Calculated properties

Crystal  Space group  System  Method  Remark  Energy relative to the R3m structure [meV/atom]
6H-SiC  -  initialized in form 2 of P63mc  DFT-PBEsol  doubtful: it includes the strain energy of another functional's geometry  -0.05
O3 Sr1 Ti1  P4mm, No. 99  -  DFT-PBE  doubtful: it includes the strain energy of another functional's geometry  0.25